Simulation summary

crystal & theory & energy from the start [eV] \\
\hline
Ge: the Ge(001) surface with 1 Cl, 1 Ge, 1 S and 2 H added, structure 88ce15 & PBEsol & -2.63 \\
SiO2: α-quartz with 1 N and 1 O added, in charge state −2, structure 315693 & r²SCAN & -0.77 \\
Si: the Si(001) surface with 1 Al and 3 H added, structure 838195 & r²SCAN & -0.18 \\
ZrO2: monoclinic ZrO2 with 1 C added and 3 O removed, in charge state −1, structure ccbadf & r²SCAN & -0.31 \\
InP: InP with 1 P, 1 Si, 1 Zn and 1 H added, and 2 In removed, structure b08dfa & r²SCAN & -3.44 \\
HfO2: monoclinic HfO2 with 1 F, 3 O and 1 Si added, and 1 Hf removed, in charge state −1, structure 7dbe5e & PBEsol & 0.40 \\
Al2O3: the α-Al2O3(0001) surface with 2 F, 2 O and 2 H added, structure d105bb & PBEsol & -4.62 \\
Ru(0001) + 1 B + 2 C (structure 958944) & PBEsol & -0.30 \\